Calculated properties

Calculations on Li2Nb2O3S3 in R3 with DFT (PBEsol) yield a CBM effective mass of 0.74 m_e.